Relaxed structures from a DFT study of Ir on Au's site at the 1/2⟨110⟩ 60° dislocation in Au (Fm-3m)

They can include metastable forms and reference structures, such as a clean host or a free molecule. Learned potentials proposed many of the starting structures, and made any amorphous part.

The defect in the dipole's cell (Au629Ir), relaxed in PBEsol with the first 426 atoms held:
630
Lattice="43.9403 0 -0.7218 1.2405 28.2963 0.7132 0 0 8.6613" pbc="T T T"
Au 25.762 1.048 -0.359
Au 20.598 1.246 -0.286
Au 27.482 3.318 -0.309
Au 32.586 3.256 -0.284
Au 22.343 3.484 -0.265
Au 37.706 3.279 -0.156
Au 29.203 5.614 -0.243
Au 34.266 5.583 -0.192
Au 24.117 5.735 -0.234
Au 30.933 7.942 -0.177
Au 25.957 8.037 -0.189
Au 40.888 8.031 -0.162
Au 39.33 5.637 -0.109
Au 35.922 7.942 -0.146
Au 27.719 10.375 -0.126
Au 42.842 3.41 -0.025
Au 24.541 12.894 -0.036
Au 26.217 15.231 0.034
Au 21.354 15.452 0.074
Au 23.052 17.79 0.144
Au 24.841 20.127 0.2
Au 19.93 20.302 0.224
Au 3.418 10.666 0.269
Au 21.758 22.606 0.272
Au 23.527 24.86 0.304
Au 25.272 27.098 0.326
Au 1.867 8.208 0.388
Au 20.11 27.293 0.397
Au 0.494 5.775 0.713
Au 2.457 1.239 0.805
Au 4.097 3.591 0.917
Au 28.332 0.979 1.065
Au 23.183 1.144 1.118
Au 7.662 1.351 1.085
Au 30.035 3.273 1.136
Au 18.012 1.334 1.193
Au 12.848 1.4 1.218
Au 35.143 3.259 1.212
Au 24.919 3.391 1.15
Au 19.751 3.582 1.217
Au 31.735 5.588 1.218
Au 26.666 5.664 1.198
Au 21.545 5.822 1.233
Au 5.761 5.899 1.224
Au 43.357 8.107 1.224
Au 9.334 3.659 1.262
Au 14.542 3.7 1.284
Au 36.798 5.597 1.295
Au 16.305 5.97 1.303
Au 33.429 7.931 1.283
Au 28.44 7.978 1.257
Au 38.409 7.977 1.301
Au 23.492 8.119 1.263
Au 18.646 8.322 1.307
Au 30.175 10.324 1.317
Au 25.274 10.454 1.323
Au 43.805 1.14 1.448
Au 40.27 3.332 1.357
Au 41.872 5.698 1.374
Au 11.007 5.981 1.366
Au 9.122 8.33 1.445
Au 13.89 8.419 1.369
Au 20.42 10.669 1.357
Au 15.572 10.831 1.417
Au 26.977 12.796 1.392
Au 22.11 13.006 1.426
Au 10.721 10.801 1.496
Au 12.356 13.234 1.533
Au 17.24 13.196 1.471
Au 23.786 15.341 1.499
Au 18.917 15.545 1.533
Au 2.067 27.171 1.468
Au 5.866 10.718 1.619
Au 7.485 13.149 1.627
Au 9.132 15.587 1.625
Au 14.023 15.634 1.564
Au 20.619 17.889 1.6
Au 10.79 18.008 1.618
Au 15.715 18.008 1.606
Au 7.477 20.34 1.625
Au 12.456 20.394 1.639
Au 9.081 22.722 1.625
Au 5.604 24.982 1.56
Au 7.237 27.334 1.633
Au 4.296 8.295 1.67
Au 4.246 15.476 1.737
Au 5.88 17.917 1.686
Au 22.399 20.224 1.661
Au 17.445 20.357 1.665
Au 24.326 22.521 1.693
Au 14.144 22.739 1.703
Au 19.211 22.674 1.725
Au 26.117 24.762 1.71
Au 10.732 25.063 1.705
Au 0.971 10.565 1.813
Au 2.598 13.026 1.765
Au 20.953 24.951 1.775
Au 15.841 25.058 1.786
Au 22.688 27.201 1.808
Au 12.407 27.382 1.825
Au 17.54 27.356 1.858
Au 1.488 3.501 2.22
Au 3.093 5.848 2.314
Au 5.052 1.319 2.366
Au 25.762 1.048 2.528
Au 20.598 1.246 2.601
Au 10.262 1.38 2.627
Au 27.482 3.318 2.578
Au 32.586 3.256 2.603
Au 22.343 3.484 2.622
Au 6.723 3.623 2.591
Au 29.203 5.614 2.644
Au 15.429 1.388 2.66
Au 37.706 3.279 2.731
Au 11.938 3.695 2.737
Au 17.148 3.66 2.698
Au 34.266 5.583 2.695
Au 24.117 5.735 2.653
Au 18.942 5.908 2.709
Au 30.933 7.942 2.711
Au 35.922 7.942 2.741
Au 25.957 8.037 2.698
Au 40.888 8.031 2.725
Au 21.054 8.219 2.725
Au 39.33 5.637 2.779
Au 8.383 5.939 2.796
Au 13.651 5.997 2.784
Au 11.514 8.386 2.846
Au 16.263 8.397 2.781
Au 27.719 10.375 2.761
Au 22.843 10.556 2.78
Au 17.998 10.77 2.828
Au 42.842 3.41 2.863
Au 13.146 10.839 2.897
Au 24.541 12.894 2.851
Au 19.678 13.114 2.891
Au 14.798 13.238 2.943
Au 26.217 15.231 2.922
Au 6.713 8.3 2.967
Au 8.297 10.752 2.992
Au 9.92 13.196 3.019
Au 21.354 15.452 2.961
Au 11.576 15.624 3.033
Au 16.472 15.608 2.99
Au 23.052 17.79 3.031
Au 18.173 17.963 3.049
Au 6.548 22.679 3.028
Au 4.653 27.264 2.984
Au 5.044 13.1 3.134
Au 6.69 15.538 3.118
Au 8.333 17.971 3.086
Au 13.252 18.023 3.052
Au 24.841 20.127 3.087
Au 4.998 20.283 3.091
Au 19.93 20.302 3.111
Au 9.963 20.378 3.069
Au 14.952 20.387 3.098
Au 11.613 22.74 3.112
Au 8.168 25.039 3.072
Au 3.418 10.666 3.156
Au 21.758 22.606 3.159
Au 16.676 22.719 3.165
Au 23.527 24.86 3.191
Au 18.393 25.019 3.232
Au 13.289 25.069 3.204
Au 25.272 27.098 3.213
Au 9.827 27.364 3.191
Au 1.867 8.208 3.275
Au 20.11 27.293 3.284
Au 14.975 27.384 3.3
Au 0.494 5.775 3.6
Au 2.457 1.239 3.692
Au 4.097 3.591 3.804
Au 28.332 0.979 3.952
Au 23.183 1.144 4.005
Au 7.662 1.351 3.972
Au 30.035 3.273 4.023
Au 24.919 3.391 4.037
Au 18.012 1.334 4.08
Au 12.848 1.4 4.105
Au 35.143 3.259 4.099
Au 19.751 3.582 4.104
Au 9.334 3.659 4.149
Au 31.735 5.588 4.105
Au 26.666 5.664 4.085
Au 21.545 5.822 4.12
Au 5.761 5.899 4.111
Au 28.44 7.978 4.144
Au 43.357 8.107 4.111
Au 40.27 3.332 4.244
Au 14.542 3.7 4.171
Au 36.798 5.597 4.182
Au 16.305 5.97 4.191
Au 33.429 7.931 4.17
Au 38.409 7.977 4.188
Au 23.492 8.119 4.15
Au 18.646 8.322 4.194
Au 30.175 10.324 4.204
Au 25.274 10.454 4.21
Au 20.42 10.669 4.245
Au 43.805 1.14 4.335
Au 41.872 5.698 4.261
Au 11.007 5.981 4.253
Au 9.122 8.33 4.332
Au 13.89 8.419 4.257
Au 15.572 10.831 4.304
Au 26.977 12.796 4.279
Au 22.11 13.006 4.313
Au 10.721 10.801 4.383
Au 12.356 13.234 4.42
Au 17.24 13.196 4.358
Au 23.786 15.341 4.386
Au 18.917 15.545 4.42
Au 5.604 24.982 4.447
Au 2.067 27.171 4.355
Au 5.866 10.718 4.506
Au 7.485 13.149 4.514
Au 9.132 15.587 4.512
Au 14.023 15.634 4.451
Au 20.619 17.889 4.487
Au 10.79 18.008 4.505
Au 15.715 18.008 4.493
Au 22.399 20.224 4.548
Au 7.477 20.34 4.512
Au 12.456 20.394 4.526
Au 9.081 22.722 4.512
Au 7.237 27.334 4.52
Au 4.296 8.295 4.557
Au 4.246 15.476 4.624
Au 5.88 17.917 4.573
Au 17.445 20.357 4.552
Au 24.326 22.521 4.58
Au 14.144 22.739 4.59
Au 19.211 22.674 4.612
Au 26.117 24.762 4.597
Au 10.732 25.063 4.592
Au 0.971 10.565 4.7
Au 2.598 13.026 4.652
Au 20.953 24.951 4.662
Au 15.841 25.058 4.673
Au 22.688 27.201 4.695
Au 12.407 27.382 4.712
Au 17.54 27.356 4.746
Au 1.488 3.501 5.107
Au 3.093 5.848 5.201
Au 5.052 1.319 5.253
Au 25.762 1.048 5.415
Au 20.598 1.246 5.488
Au 10.262 1.38 5.514
Au 15.429 1.388 5.547
Au 27.482 3.318 5.465
Au 32.586 3.256 5.49
Au 22.343 3.484 5.51
Au 6.723 3.623 5.478
Au 29.203 5.614 5.531
Au 24.117 5.735 5.54
Au 37.706 3.279 5.618
Au 11.938 3.695 5.624
Au 17.148 3.66 5.586
Au 34.266 5.583 5.582
Au 18.942 5.908 5.596
Au 30.933 7.942 5.598
Au 35.922 7.942 5.628
Au 25.957 8.037 5.586
Au 40.888 8.031 5.612
Au 21.054 8.219 5.612
Au 27.719 10.375 5.648
Au 39.33 5.637 5.666
Au 8.383 5.94 5.683
Au 13.651 5.997 5.671
Au 11.514 8.386 5.733
Au 16.263 8.397 5.668
Au 22.843 10.556 5.667
Au 17.998 10.77 5.715
Au 24.541 12.894 5.738
Au 42.842 3.41 5.75
Au 13.145 10.839 5.784
Au 19.678 13.114 5.778
Au 14.798 13.238 5.83
Au 26.217 15.231 5.809
Au 21.354 15.452 5.848
Au 6.713 8.3 5.855
Au 8.297 10.752 5.879
Au 9.92 13.196 5.906
Au 11.576 15.624 5.92
Au 16.472 15.608 5.877
Au 23.052 17.79 5.918
Au 13.252 18.023 5.939
Au 18.173 17.963 5.936
Au 6.548 22.679 5.916
Au 4.653 27.264 5.871
Au 3.418 10.666 6.043
Au 5.044 13.1 6.021
Au 6.69 15.538 6.005
Au 8.333 17.971 5.973
Au 24.841 20.127 5.974
Au 4.998 20.283 5.978
Au 19.93 20.302 5.998
Au 9.963 20.378 5.956
Au 14.952 20.387 5.985
Au 21.758 22.606 6.046
Au 11.613 22.74 5.999
Au 8.168 25.039 5.959
Au 16.676 22.719 6.052
Au 23.527 24.86 6.078
Au 18.393 25.019 6.119
Au 13.289 25.069 6.091
Au 25.272 27.098 6.1
Au 9.827 27.364 6.078
Au 1.867 8.208 6.162
Au 20.11 27.293 6.171
Au 14.975 27.384 6.187
Au 0.494 5.775 6.487
Au 2.457 1.239 6.579
Au 4.097 3.591 6.692
Au 28.332 0.979 6.839
Au 23.183 1.144 6.893
Au 7.662 1.351 6.859
Au 30.035 3.273 6.91
Au 24.919 3.391 6.925
Au 18.012 1.334 6.968
Au 12.848 1.4 6.992
Au 35.143 3.259 6.987
Au 19.751 3.582 6.991
Au 9.334 3.659 7.037
Au 31.735 5.588 6.992
Au 26.666 5.664 6.973
Au 21.545 5.822 7.007
Au 5.761 5.899 6.998
Au 28.44 7.978 7.031
Au 23.492 8.119 7.038
Au 43.357 8.107 6.999
Au 40.27 3.332 7.131
Au 14.542 3.7 7.058
Au 36.798 5.597 7.069
Au 41.872 5.698 7.149
Au 11.007 5.981 7.14
Au 16.305 5.97 7.078
Au 33.429 7.931 7.057
Au 38.409 7.977 7.075
Au 18.646 8.322 7.081
Au 13.89 8.419 7.144
Au 30.175 10.324 7.091
Au 25.274 10.454 7.098
Au 20.42 10.669 7.131
Au 43.805 1.14 7.223
Au 9.122 8.33 7.219
Au 15.572 10.831 7.191
Au 26.977 12.796 7.167
Au 22.11 13.006 7.2
Au 17.24 13.196 7.245
Au 2.067 27.171 7.242
Au 10.721 10.801 7.27
Au 12.356 13.234 7.307
Au 23.786 15.341 7.274
Au 18.917 15.545 7.307
Au 14.023 15.634 7.338
Au 5.604 24.982 7.334
Au 4.296 8.295 7.444
Au 5.866 10.718 7.393
Au 7.485 13.149 7.402
Au 9.132 15.587 7.399
Au 20.619 17.889 7.374
Au 10.79 18.008 7.392
Au 15.715 18.008 7.38
Au 22.399 20.224 7.435
Au 7.477 20.34 7.399
Au 12.456 20.394 7.413
Au 17.445 20.357 7.439
Au 9.081 22.722 7.399
Au 7.237 27.334 7.407
Au 2.598 13.026 7.539
Au 4.246 15.476 7.511
Au 5.88 17.917 7.461
Au 24.326 22.521 7.468
Au 14.144 22.739 7.477
Au 19.211 22.674 7.499
Au 26.117 24.762 7.485
Au 20.953 24.951 7.549
Au 10.732 25.063 7.479
Au 0.971 10.565 7.586
Au 15.841 25.058 7.56
Au 22.688 27.201 7.582
Au 12.407 27.382 7.599
Au 17.54 27.356 7.633
Au 1.488 3.502 7.994
Au 5.052 1.319 8.14
Au 3.093 5.848 8.088
Au 10.262 1.38 8.401
Au 15.429 1.388 8.434
Au 6.723 3.623 8.365
Au 11.938 3.695 8.511
Au 17.148 3.66 8.472
Au 18.942 5.908 8.483
Au 21.054 8.219 8.499
Au 8.383 5.939 8.569
Au 13.651 5.997 8.558
Au 11.514 8.386 8.62
Au 16.263 8.397 8.555
Au 22.843 10.556 8.554
Au 17.998 10.77 8.602
Au 6.713 8.3 8.741
Au 13.146 10.839 8.671
Au 19.678 13.114 8.665
Au 14.798 13.238 8.717
Au 8.297 10.752 8.766
Au 9.92 13.196 8.793
Au 11.576 15.624 8.807
Au 16.472 15.608 8.764
Au 13.252 18.023 8.826
Au 18.173 17.963 8.823
Au 9.963 20.378 8.843
Au 6.548 22.679 8.802
Au 8.168 25.039 8.846
Au 4.653 27.264 8.757
Au 5.044 13.1 8.908
Au 6.69 15.538 8.892
Au 8.333 17.971 8.86
Au 4.998 20.283 8.865
Au 14.952 20.387 8.872
Au 11.613 22.74 8.886
Au 16.676 22.719 8.939
Au 18.393 25.019 9.006
Au 13.289 25.069 8.977
Au 9.827 27.364 8.965
Au 14.975 27.384 9.074
Au 30.899 0.943 -0.381
Au 36.045 0.954 -0.28
Au 42.462 10.467 -0.263
Au 44.092 12.924 -0.32
Au 37.558 10.35 -0.156
Au 39.201 12.785 -0.183
Au 40.848 15.215 -0.195
Au 42.475 17.649 -0.213
Au 41.216 1.046 -0.065
Au 32.638 10.304 -0.128
Au 29.421 12.728 -0.066
Au 34.318 12.7 -0.106
Au 35.975 15.132 -0.087
Au 37.593 17.597 -0.068
Au 31.096 15.095 -0.016
Au 32.753 17.486 0.03
Au 39.166 20.028 -0.05
Au 27.899 17.575 0.098
Au 29.658 19.94 0.142
Au 34.426 19.925 0.053
Au 32.204 22.331 0.132
Au 37.457 22.341 0.075
Au 26.921 22.432 0.216
Au 33.93 24.617 0.167
Au 28.717 24.678 0.225
Au 39.125 24.68 0.307
Au 30.442 26.945 0.26
Au 35.608 26.933 0.284
Au 1.799 15.389 0.37
Au 40.809 26.99 0.55
Au 42.774 22.467 0.607
Au 44.381 24.812 0.702
Au 33.468 0.939 1.089
Au 40.01 10.403 1.247
Au 41.645 12.84 1.199
Au 43.294 15.287 1.173
Au 38.633 0.98 1.282
Au 35.101 10.314 1.308
Au 36.762 12.737 1.305
Au 38.404 15.194 1.302
Au 40.02 17.611 1.316
Au 41.578 20.027 1.276
Au 31.87 12.694 1.362
Au 33.536 15.085 1.396
Au 35.169 17.503 1.441
Au 28.653 15.144 1.455
Au 30.324 17.504 1.509
Au 32.047 19.905 1.542
Au 36.788 19.978 1.455
Au 4.003 22.615 1.548
Au 25.478 17.68 1.569
Au 27.262 20.022 1.616
Au 34.821 22.334 1.556
Au 29.542 22.364 1.62
Au 31.32 24.63 1.633
Au 36.528 24.641 1.638
Au 2.526 20.206 1.713
Au 40.089 22.417 1.671
Au 33.024 26.922 1.695
Au 27.859 27.006 1.731
Au 0.98 17.748 1.85
Au 38.201 26.962 1.82
Au 41.765 24.72 2.001
Au 43.41 27.072 2.115
Au 30.9 0.943 2.506
Au 36.044 0.954 2.608
Au 42.461 10.469 2.624
Au 44.092 12.923 2.567
Au 44.012 20.104 2.557
Au 37.559 10.349 2.73
Au 39.198 12.796 2.704
Au 40.843 15.223 2.689
Au 42.466 17.652 2.671
Au 41.215 1.046 2.821
Au 32.638 10.303 2.759
Au 29.421 12.728 2.822
Au 34.318 12.696 2.783
Au 35.976 15.118 2.801
Au 37.592 17.577 2.833
Au 31.094 15.092 2.872
Au 32.745 17.483 2.918
Au 39.169 20.026 2.862
Au 1.434 22.537 2.932
Au 3.028 24.901 2.943
Au 27.901 17.576 2.986
Au 29.662 19.94 3.025
Au 34.417 19.915 2.955
Au 32.179 22.328 3.021
Au 37.459 22.366 2.99
Au 26.915 22.432 3.104
Au 33.925 24.628 3.061
Au 28.716 24.679 3.113
Au 30.443 26.946 3.148
Au 3.428 17.846 3.2
Au 39.131 24.686 3.193
Au 35.611 26.932 3.17
Au 1.799 15.388 3.257
Au 40.81 26.989 3.436
Au 42.769 22.466 3.494
Au 44.378 24.81 3.589
Au 33.467 0.938 3.977
Au 40.01 10.402 4.132
Au 41.644 12.842 4.084
Au 43.293 15.287 4.057
Au 38.633 0.979 4.169
Au 35.101 10.313 4.195
Au 31.87 12.694 4.25
Au 36.762 12.734 4.194
Au 38.403 15.193 4.204
Au 40.02 17.608 4.21
Au 41.576 20.027 4.173
Au 28.654 15.144 4.343
Au 33.536 15.085 4.284
Au 35.171 17.503 4.316
Au 30.325 17.506 4.398
Au 32.044 19.906 4.438
Au 36.779 19.986 4.389
Au 34.814 22.337 4.419
Au 4.003 22.615 4.434
Au 25.478 17.68 4.456
Au 27.263 20.022 4.503
Au 29.543 22.363 4.506
Au 31.322 24.629 4.522
Au 36.532 24.64 4.531
Au 2.527 20.205 4.599
Au 40.077 22.414 4.561
Au 33.025 26.92 4.585
Au 27.858 27.006 4.618
Au 0.977 17.748 4.734
Au 38.2 26.96 4.708
Au 41.76 24.716 4.889
Au 43.408 27.07 5.001
Au 30.899 0.943 5.392
Au 44.015 20.103 5.441
Au 36.044 0.953 5.494
Au 42.461 10.469 5.511
Au 44.092 12.924 5.454
Au 32.638 10.304 5.647
Au 37.558 10.349 5.617
Au 39.201 12.786 5.589
Au 40.848 15.217 5.576
Au 42.474 17.648 5.555
Au 41.217 1.047 5.708
Au 29.422 12.728 5.709
Au 34.318 12.698 5.671
Au 35.974 15.127 5.69
Au 37.589 17.597 5.735
Au 31.096 15.095 5.76
Au 32.754 17.488 5.805
Au 39.16 20.027 5.77
Au 1.442 22.538 5.818
Au 3.031 24.902 5.83
Au 27.9 17.575 5.873
Au 29.658 19.94 5.912
Au 34.42 19.935 5.858
Au 32.204 22.33 5.913
Au 37.443 22.34 5.901
Au 26.922 22.432 5.991
Au 33.931 24.614 5.957
Au 28.718 24.678 6
Au 30.443 26.945 6.034
Au 1.798 15.389 6.144
Au 3.426 17.846 6.086
Au 39.126 24.679 6.078
Au 35.606 26.932 6.055
Au 40.811 26.99 6.322
Au 42.788 22.469 6.377
Au 44.385 24.814 6.474
Au 33.468 0.939 6.864
Au 43.294 15.286 6.946
Au 40.011 10.4 7.02
Au 41.645 12.838 6.973
Au 38.634 0.98 7.056
Au 35.102 10.314 7.083
Au 31.872 12.7 7.137
Au 36.762 12.737 7.081
Au 38.408 15.181 7.083
Au 40.04 17.592 7.091
Au 41.589 20.022 7.052
Au 28.654 15.144 7.23
Au 33.545 15.104 7.17
Au 35.184 17.541 7.208
Au 30.325 17.505 7.284
Au 25.477 17.68 7.343
Au 32.034 19.906 7.323
Ir 36.782 19.956 7.253
Au 34.899 22.317 7.32
Au 4.005 22.615 7.323
Au 27.264 20.022 7.391
Au 29.552 22.363 7.394
Au 31.323 24.63 7.409
Au 36.535 24.656 7.417
Au 2.526 20.206 7.486
Au 40.131 22.429 7.451
Au 33.025 26.924 7.471
Au 27.858 27.006 7.505
Au 0.979 17.748 7.623
Au 38.206 26.963 7.595
Au 41.77 24.727 7.775
Au 43.411 27.073 7.888
Au 44.016 20.105 8.331
Au 1.439 22.539 8.707
Au 3.031 24.902 8.718
Au 3.428 17.847 8.973
